First-principles data

* BaZrPt (space group P4/nmm): r²SCAN E_form -0.8 eV/atom